Computed values

harmonic transition-state theory on rev-vdW-DF2 predicts that the elementary step CH3CH(CH3)NC(CH3)(O)NCH(CH3)CH3* + * → CH3CH(CH3)NC(CH3)(O)NC(CH3)CH3* + H* on Co(0001) (remark: this method missed its lab check on barriers) has a log10(k1/s⁻¹), forward step, T = 200 °C of 9.3, a log10(k1/s⁻¹), forward step, T = 300 °C of 9.9, a log10(k1/s⁻¹), forward step, T = 400 °C of 10.3 and a lg(k_rev/s⁻¹) at 300 °C, site-normalised, unit coverages of 5.9.
transition-state theory on HSE06-D3(BJ)//r2SCAN+rVV10 predicts that MoO2Cl2 adsorbed on a full inhibitor layer of acetic acid (bound by AcOH + OH* → C2H3O2* + H2O; 3.4 per nm²), less one molecule per cell, on a-SiO2 with an OH site density of 4.1 sites/nm² (1.45 nm² cell, gas at 10 Pa) (remark: not checked against measurements; one patch of a glass that a learned potential made; the slab has a lower form; with estimated vibrations) has a log10 θeq of the intact molecule at 400 °C, neglecting reactions of -7.0.
PBEsol (partly with r2SCAN force constants) + T-matrix and Boltzmann transport predicts that Pt on Zn's site in ZnInGaO4 (R3m) (ordered model, charge +2, 2 unpaired electrons, no free-carrier scattering, 1e20 defects/cm³, averaged over directions) (remark: the same calculation in r2SCAN missed its lab check on dopants that give free carriers; leaves out scattering by the defect's spin or reorientation; the real, disordered material conducts heat much less well) has a LTC at 300 K with the defect modelled solely by its mass difference ΔM of 17.8 W/m·K.
ωB97M-V//ωB97X-D3(BJ) gives the gas-phase dissociative ionization e⁻ + MoCl2(OEt) → MoCl2⁺ + OEt + 2 e⁻ (remark: not checked against measurements; a structure keeps a stray imaginary mode) a thermodynamic threshold (T = 0 K) of 12.50 eV.
LAK gives titanium aluminum carbide 312 MAX phase (remark: not checked against measurements) a ballistic conductance per unit area across the (0001) plane of 0.168 ×10¹⁵ S/m², a ballistic conductance per unit area across the (10-10) plane of 0.449 ×10¹⁵ S/m², a ballistic conductance per unit area across the (11-20) plane of 0.435 ×10¹⁵ S/m², a ballistic conductance per unit area across the (10-11) plane of 0.446 ×10¹⁵ S/m² and a direction-averaged specific Sharvin conductance of 0.371 ×10¹⁵ S/m².
r2SCAN+rVV10 gives the reaction [C2H5S]* + HfCl4 → Cl* + [C2H5S]HfCl3 at a full inhibitor layer of ethanethiol (bound by EtSH + OH* → C2H5S* + H2O; 3.3 per nm²), less one molecule per cell, on amorphous HfO2 with 6.7 OH per nm² (1.19 nm² cell) (remark: not checked against measurements; in the adsorbed product the ligand only bridges to the surface; one patch of a glass that a learned potential made) a final-state energy with products adsorbed, relative to reactants at infinite separation of -1.51 eV.
r2SCAN+rVV10 gives a slab model of the tetragonal Hf0.5Zr0.5O2 (101) surface (P42/nmc, free-standing, 5 cation layers) (indexed on a 3.6 × 3.6 × 5.2 Å cell, Hf and Zr in alternate planes, with 4 HF taken up on each face per 45 Å² cell) (remark: not checked against measurements; it may have no barrier to the lower form; only metastable) a surface stress f along the 7.16 Å cell axis (f > 0 for tension) of -2.76 N/m, an in-plane surface stress normal to the 7.16 Å lattice vector (positive = tensile) of 0.30 N/m and an abs. shear surface stress (along the 7.16 Å cell axis) of 0.16 N/m.
r2SCAN+rVV10 gives the reaction O-H* + MoCl5 → O-MoCl4* + HCl on a-Al2O3 with an OH site density of 7.2 sites/nm² (1.11 nm² cell) (remark: this method missed its lab check on barriers; a higher saddle may lie on the way; one patch of a glass that a learned potential made; other bonds change too; the slab has a lower form) a TS energy relative to separated reactants of -1.31 eV.
r2SCAN+rVV10 with PBEsol's Born charges and ε∞ predicts that perovskite-type CaTiO3 in which lanthanum replaces 6 of the calcium atoms and aluminum replaces 6 of the titanium atoms in 8 formula units (one quasi-random cell, stress-free, space group Amm2, pseudocubic axes a ≤ b ≤ c, single domain at 0 K and fixed strain) (remark: this method missed its lab check; r2SCAN+rVV10 overestimates undoped CaTiO3's permittivity) has a smallest eigenvalue of the static dielectric tensor of 25.0, an intermediate principal value of the static permittivity tensor of 34.5 and a maximum static dielectric eigenvalue ε_max of 36.9.
harmonic transition-state theory on r2SCAN+rVV10//rev-vdW-DF2 predicts that the reaction Al(CH2CHCH2)I2* → AlI2* + CH2CHCH2* on Al/Co-terminated CoAl(110) (remark: the same calculation in rev-vdW-DF2 missed its lab check on barriers; only an estimate, as no saddle converged; the slab's lower magnetic state isn't used) has a log10 of the reactive sticking probability at 300 °C of 0.0.
HSE06 ΔSCF on r2SCAN geometries gives a substitutional arsenic impurity at the oxygen site in beta-gallia (charge +1, on the O site with 3 Ga at 1.84 to 1.94 Å, atom: As with 1 O at 1.94 Å and 3 Ga at 2.28 to 2.29 Å, part of the defect) (remark: such values missed their lab check) an As 3d core-level binding energy shift relative to substitutional As on the Ga site in charge state +2 of -3.70 eV.
rev-vdW-DF2 gives H loss from cyclo[C(CH2CH3)CH2CH2CH2CH2CH2]* to the surface, giving cyclo[C(CH2CH3)CH2CH2CH2CH2CH]* + H*, on Ru(10-15) (remark: not checked against measurements) a reaction energy for separately adsorbed reactants and products of -0.71 eV.
binary-encounter-Bethe (BEB) theory on Hartree-Fock orbitals with an ωB97M-V threshold gives gaseous Rh(OMe)2 (name: dimethoxorhodium) (remark: not checked against measurements; Hartree-Fock's electronic state may differ from DFT's) a σ_max (total electron-impact ionization) of 13.0 Å² and an electron energy at the peak of the ionisation cross section of 88 eV.
r2SCAN+rVV10 gives lone sodium atom on a free-standing one-layer h-BN membrane with a 21.8° pentagon/heptagon tilt grain boundary of the N-N bonded type (where it lands from below) (remark: this method missed its lab check) a Δz from the sheet mid-plane (positive upward) of -2.91 Å.
DFT (PBEsol) predicts that the band of the rock of CH3 bonded to C (mixed with the C-C stretch of CH3 bonded to C; N-C stretch of CH3 bonded to N; the 3rd highest in wavenumber of 4 such; one mode per cell) at the reacting site after the step Si-H* + Hf(NEtMe)4 → Si-Hf(NEtMe)3* + HNEtMe on Si(100)-(2×1) with the dangling bond of each dimer atom saturated by H (1.2 nm² cell) (remark: the product may have lower forms) has a vibrational frequency in the harmonic approximation of 993 cm^-1.
r2SCAN+rVV10//rev-vdW-DF2 gives the reaction O2* → 2 O* on Rh(111) precovered with 3.0 CH2CHCH2 per nm² (1.01 nm² cell) (remark: the same calculation in rev-vdW-DF2 missed its lab check on clean surfaces' barriers; the slab's lower magnetic state isn't used) a reaction barrier measured from the adsorbed reactant of 0.11 eV and a transition-state energy relative to the separately adsorbed products of 2.85 eV.
transition-state theory on rev-vdW-DF2//r2SCAN+rVV10 (no better than guessing on published processes) gives the initial uptake of (1-ethyl-1,4-cyclohexadiene)(ethylbenzene)ruthenium after the inhibitor pyridine (100 Pa; a full layer wherever it stays) on clean TiN(100) vs. amorphous Si3N4 (4.3 NH2/nm², 4.3 NH/nm²) (precursor at 10 Pa) (remark: this method missed its lab check on sticking probabilities; first steps on ideal surfaces, not a film's selectivity; one patch of a glass that a learned potential made; the limits are for a further step that takes 1 s or no time; the slab has a lower form; this approach missed its lab check on selectivity; uptake on Si3N4 is rough; uptake on TiN(100) may be too low) a lower limit of log10 of the uptake rate on TiN(100) over that on Si3N4 at 150 °C of -57.9, a lower limit of log10 of the uptake rate on TiN(100) over that on Si3N4 at 250 °C of -46.5, a lower limit of log10 of the uptake rate on TiN(100) over that on Si3N4 at 350 °C of -38.9, an upper limit of log10 of the uptake rate on TiN(100) over that on Si3N4 at 150 °C of -51.8, an upper limit of log10 of the uptake rate on TiN(100) over that on Si3N4 at 250 °C of -42.3 and an upper limit of log10 of the uptake rate on TiN(100) over that on Si3N4 at 350 °C of -35.9.
r2SCAN + T-matrix and Boltzmann transport gives hydrogen at an interstitial site in 4H-silicon carbide (4H polytype, charge +1, no free-carrier scattering, 1e20 defects/cm³) (remark: this method missed its lab check on dopants that give free carriers; the defect's scattering is probably a little low; rough, as an atom is too loosely held to be harmonic) a ⟨τph-def⁻¹⟩ at 2 THz (IFC perturbation only) of 0.19 ns⁻¹, a ⟨τph-def⁻¹⟩ at 3 THz (IFC perturbation only) of 1.8 ns⁻¹, a ⟨τph-def⁻¹⟩ at 4 THz (IFC perturbation only) of 97 ns⁻¹, a ⟨τph-def⁻¹⟩ at 6 THz (IFC perturbation only) of 120 ns⁻¹, a ⟨τph-def⁻¹⟩ at 8 THz (IFC perturbation only) of 38 ns⁻¹ and a ⟨τph-def⁻¹⟩ at 12 THz (IFC perturbation only) of 55 ns⁻¹.
r2SCAN+rVV10 gives one Ar atom in amorphous phase of HfSiO4 (at one cell's bottleneck, in a ring of 3 Hf, 2 Si and 5 O atoms, centred 2.04 Å from the nearest atom of the undisturbed glass, closest contact Ar to O 2.58 Å, at the transition state) (remark: a learned potential made the glass) a harmonic wavenumber ν̃ of the highest-frequency guest mode in a rigid glass matrix of 280 cm^-1 and a 2nd highest harmonic frequency of the guest (host atoms fixed) of 260 cm^-1.
PBE0-D3(BJ)/SMD//B3LYP-D4 gives the Al-As hydrolysis step in acidic wet etching of AlAs (modeled by the AlCl2(H2O)-AsH2 cluster) with aqueous H3O⁺ (3 further explicit waters, etchant at 1 mol/L, hydrolysis) (remark: this method missed its lab check; includes the metal's uptake of water; the metal may hold too few waters) a ΔG of the reactant complex vs. separated reactants (25 °C) of 13.4 kJ mol⁻¹, a free energy of TS1 (H transfer) relative to isolated reactants at 25 °C of 28.5 kJ mol⁻¹, a Gibbs free energy of the intermediate (bond intact, no new ligand other than water on the metal) relative to the separated reactants at 25 °C of -45.9 kJ mol⁻¹ and a free energy of the product complex with respect to the isolated reactants at 25 °C of -61.0 kJ mol⁻¹.
HSE06 on r2SCAN geometries gives an In atom (bonded to 6 O; 2.59 Å from the defect) at interstitial H (charge +1; as a hydroxyl; nearest metals In at 2.6 Å, In at 2.6 Å, Zn at 2.7 Å, Zn at 2.8 Å and Zn at 3.0 Å) in amorphous ternary oxide containing indium and zinc in a mole ratio of 2 to 1 (remark: such values missed their lab check, which had only other elements; a learned potential made the glass; includes a lasting rearrangement of the glass; the sign means little, as η is near 1) a QCC C_Q for In-115 of -164 MHz.
r2SCAN with HSE06 band edges + a polaron self-interaction correction predicts that a substitutional germanium impurity at the titanium site in rutile titania (remark: a charge may not be stable; the host's gap is unsure) has a (0/+1) defect level above the top of the valence band of 0.11 eV and a donor ionization energy (0/+1) of 3.27 eV.
rev-vdW-DF2 gives CHC(O)CC(C)O* on Mo(321) (remark: this method missed its lab check) a formation energy relative to CH4(g), H2O(g) and H2(g) of 3.51 eV.
RPBE on rescaled r2SCAN geometries predicts that boron at an interstitial site in titanium disilicide (Fddd) (most stable site, B next to 4 Si and 2 Ti, B taken from α-rhombohedral B) (remark: not checked against measurements) has an energy of solution ΔE_sol (ZPE not included) of 0.67 eV.
DFT (PBEsol) predicts that adsorbed atomic O on the (111) surface of Pt (Fm-3m) (unreconstructed, with the B step (close-packed, with a triangular microfacet), on the vicinal (332) surface with terraces 12.8 Å wide, one O per 8.3 Å of step, with O at the step, in an hcp hollow, bonded to 1 Pt of the step's edge and 2 Pt of the terrace) has a vertical position with respect to the bulk-terminated step edge (positive upward) of 1.22 Å, a lateral offset from the unrelaxed step edge toward the lower terrace of -1.65 Å and a nearest O–Pt separation of 2.02 Å.
scalar-relativistic ωB97M-V gives an isolated pair of neutral C and Mo atoms (lowest electronic state found, classical scattering by the repulsive part of the potential, by centre-of-mass energy) (remark: not checked against measurements) a momentum transfer cross-section σmt at a collision energy of 100 eV of 2.39 Å², a momentum transfer cross-section σmt at a collision energy of 300 eV of 1.44 Å², a momentum transfer cross-section σmt at a collision energy of 1000 eV of 0.678 Å² and a momentum transfer cross-section σmt at a collision energy of 3000 eV of 0.297 Å².
DFT (r2SCAN) predicts that H at an interstitial site in amorphous In-Ga oxide (In:Ga = 1:1 at. ratio) (remark: a learned potential made the glass; not checked against measurements; the RPA puts such levels lower in energy; some of its traps are shallow in r2SCAN, and may ionise in a larger cell) has a site-to-site variation (standard deviation) of the +1/-1 defect level of 0.17 eV and a site-to-site standard deviation of the +1/-1 thermodynamic transition level, allowing any energy-lowering hop in each charge state of 0.16 eV.
PBE0-D3(BJ) gives the gas-phase reaction SiEtCl3 → SiHCl3 + C2H4 an imaginary frequency of the transition state (absolute value) of 410 cm^-1, a dTS(C-H), breaking bond of 1.878 Å, a dTS(Si-C), breaking bond of 2.140 Å and a forming Si-H bond length in the transition state of 1.535 Å.
optB88-vdW on rev-vdW-DF2 geometries predicts that an ordered monolayer of the amine C8H19N (R-NH2 → RNH2*, R = octyl) on bare monoclinic ZrO2(-111) (4.51 molecules per nm², 2 per cell) (remark: this kind of calculation missed its lab check; such changes were mostly too negative) has a work function shift ΔΦ on coating (vacuum-level step, excluding band bending) of -2.48 eV.
DFT-LDA gives B-substituted wurtzite Al0.75Sc0.25N (8.33% cation-site substitution) ((0001) film at 0% biaxial strain, one quasi-random Al32Sc12B4N48 cell) (remark: not checked against measurements) a vL along c at constant D of 9.07 km/s.
rev-vdW-DF2//r2SCAN+rVV10 gives the reaction N-H* + RuO4 → N-RuO3(OH)* on amorphous Si2N2O slab bearing NH2 (1.7 nm⁻²), OH (3.4 nm⁻²) and NH (3.4 nm⁻²) (1.18 nm² cell) (remark: r2SCAN+rVV10 missed its lab check on barriers; an electron probably moves on adsorption; its edge-sharing tetrahedra may be unusually reactive; one patch of a glass that a learned potential made; the slab has a lower form) an activation barrier relative to the adsorbed state of 1.26 eV.
PBE0-D3(BJ)//ωB97X-D3(BJ) gives gaseous Ge(SiH3) (name: (silyl)germanium) (remark: not checked against measurements) an ionisation energy (vertical) of 7.66 eV, an AIE of 7.56 eV, a vertical electron affinity (VEA) of 1.56 eV, an EA_ad of 1.69 eV and a first VDE of the corresponding monoanion of 1.76 eV.